Simulation summary

Formula, Case, Theory, Remark, Result
"SiH(NMe2)3 adsorbed on Si(100)-(2×1), with one NH2 and one H on each dimer, and every NH2 on the same side of the row", "coverage 0.85 per nm², intact", r²SCAN+rVV10, -, shortest nonbonded distance from adsorbate C to surface H 2.73 Å
gaseous [MoO2Cl2]2, -, PBE0-D3(BJ), -, shortest Mo-O distance (centre to ligand) 1.655 Å; longest Mo-O distance (centre to ligand) 1.675 Å; Mo-Cl distance (centre to ligand) 2.243 Å; intrinsic atomic orbital charge on the central Mo 1.57 e; Bader charge on the central Mo 2.50 e; distance between the two central atoms 3.820 Å
clean a-InGaZnO4 slab, "Cl atom (bonded to Zr, and to In of the surface) of intact adsorbed ZrCl4, coverage 0.86 per nm²", r²SCAN ΔSCF on r²SCAN+rVV10 geometries, "its lab check passed, but had no case like this; one small patch, and a learned potential made the glass", "core-level Cl 2p3/2 binding energy (from the vacuum level of the adsorbate-free surface, calibrated to one measured line) 204.75 eV"
short-circuited LaNiO3(001)/Hf0.5Zr0.5O2(001)/LaNiO3(001) capacitor with a polar Pca2_1 film and LaO-terminated electrodes, "8 cation planes thick, ordered alloy, cubic perovskite LaNiO3 strained to fit the film, abrupt single-domain model, polarization counted from cubic fluorite, planes counted from the interface that the polarization points away from", r²SCAN+rVV10, not checked against measurements; the electrode is strained by up to 6.2%; an electrode reconstructed, mean cation Bader charge in cation plane 1 2.63 e; mean cation Bader charge in cation plane 2 2.67 e; mean cation Bader charge in cation plane 3 2.67 e; mean cation Bader charge in cation plane 4 2.67 e; mean cation Bader charge in cation plane 5 2.67 e; mean cation Bader charge in cation plane 6 2.67 e
alpha-quartz silica, "defect pair of carbon substituting for oxygen and gallium substituting for silicon (CO–GaSi), charge -1, spin 1, about C1 symmetry, nucleus: Si with 3 O at 1.62 to 1.63 Å and 1 C at 1.77 Å, 1.77 Å from the atom with the most spin", HSE, the isotropic part lacks core polarization, isotropic ²⁹Si hyperfine coupling a 20.8 MHz; axial ²⁹Si hyperfine coupling b (A∥ = a + 2b) 2.11 MHz
Sb_ad on free-standing ML h-BN, -, rev-vdW-DF2, not checked against measurements, formation energy when neutral (from solid Sb) 2.75 eV
Sc(CH3C(O)CHC(CH2)O) adsorbed on Sc/Si-terminated ScSi(010) (axes c < a < b), -, optB88-vdW//rev-vdW-DF2, the same calculation in rev-vdW-DF2 missed its lab check, "formation energy (against Sc(s), CH4(g), H2O(g) and H2(g)) 1.52 eV"
clean (110)-oriented NiAl surface, "surface Al atom (bonded to 6 Ni and 3 Al, and to N of the adsorbate; 0.2 Å above the adsorbate-free surface's top heavy atom) beside intact adsorbed SiH3(NEt2), coverage 1.08 per nm²", RPBE ΔSCF on r²SCAN+rVV10 geometries, "its lab check passed, but had no case like this; its calibration, in a metal, may not carry over", "core-level Al 2p3/2 binding energy (from the Fermi level, calibrated to one measured line) 72.91 eV"
amorphous oxide with a metal composition of In:Ga:Zn = 1:1:2, "In atom (bonded to 4 O and 1 H; to 5 O without the defect; 2.07 Å from the defect) at an O vacancy holding one H (charge +1; as H on metal; the missing O was bonded to 1 In, 1 Ga and 1 Zn; nearest metals Ga at 1.6 Å, In at 2.1 Å, Zn at 2.4 Å, Zn at 3.2 Å and Zn at 3.3 Å)", LAK on r²SCAN geometries, "such values missed their lab check, which had only other elements; a learned potential made the glass", quadrupole coupling C_Q of ¹¹⁵In 300 MHz
bare (110) face of molybdenum, "C6H6 adsorbed, 1.12 nm² cell", r²SCAN+rVV10, -, shortest distance from the molecule's C to the surface's Mo 2.19 Å; elongation of the molecule's most stretched C-C bond on adsorption 5 %; net Bader charge of the adsorbed molecule -0.97 e
amorphous oxide with a metal composition of In:Ga:Zn = 3:2:1, "In atom (bonded to 5 O at 2.00 to 2.58 Å), defect-free, quenched sample 1", HSE06 on r²SCAN geometries, "such values missed their lab check, which had only other elements; a learned potential made the glass", quadrupole coupling C_Q of ¹¹⁵In -360 MHz
amorphous Al2O3 with 7.2 OH per nm², "reaction O-H* + MoO2Cl2 → O-MoO2Cl* + HCl at a full inhibitor layer of butyl(dimethylamino)dimethylsilane (bound by SiMe2(nBu)(NMe2) + H* → SiC6H15* + C2H7N; 2.7 per nm²), 1.11 nm² cell", r²SCAN+rVV10, not checked against measurements; one patch of a glass that a learned potential made; the slab has a lower form, transition-state energy (relative to the separated reactants) 1.10 eV; activation barrier (from the adsorbed state) 1.57 eV; reaction energy (from the separated reactants to the adsorbed products) 0.82 eV; reaction energy (from the separated reactants to the separated products) 0.67 eV
amorphous In-Ga-Zn oxide (In:Ga:Zn = 4:1:1), "O atom (bonded to 3 In and 1 Zn; 3.77 Å from the defect) at an O vacancy (charge 0; the missing O was bonded to 2 In, 1 Ga and 1 Zn; nearest metals Ga at 1.3 Å, In at 2.0 Å, In at 2.4 Å, Zn at 2.5 Å and In at 3.5 Å)", HSE06 on r²SCAN geometries, such values missed their lab check; a learned potential made the glass, quadrupole coupling C_Q of ¹⁷O 3.25 MHz
a-Si3N4 with 4.3 NH2/nm² and 4.3 NH/nm², "F atom (bonded to Si of the surface) of reacted SiF4 (split into F3Si (on N) and F (on Si)), coverage 0.86 per nm²", HSE06 ΔSCF on r²SCAN+rVV10 geometries, "not checked against measurements; one small patch, and a learned potential made the glass; the surface is metastable, as it has a lower form; other products may be lower", core-level F 1s binding-energy shift (relative to F bonded to Si in gaseous SiF4) -4.81 eV
sublimation 1/2 Ga2(C6H9F3NO)2(Me)4(s) → GaC8F3H15NO(g) (C6H9F3NO has SMILES CC(C)(C)N=C([O-])C(F)(F)F), "molecular crystal, space group P21/c, 2 formula units per primitive cell, hypothetical packing copied from the Al analogue, an ordered model of a disordered crystal", r²SCAN+rVV10//rev-vdW-DF2, the same calculation in rev-vdW-DF2 missed its lab check on differences between like compounds, static sublimation energy (no vibrations) 93.7 kJ/mol; sublimation enthalpy at 298 K (estimated as the static energy minus 2RT) 88.8 kJ/mol
gaseous Mg(OEt), name: ethoxomagnesium, binary-encounter-Bethe (BEB) theory on Hartree-Fock orbitals with an ωB97M-V threshold, not checked against measurements, peak total electron-impact ionization cross section 10.2 Å²; electron energy at the peak of the ionization cross section 68 eV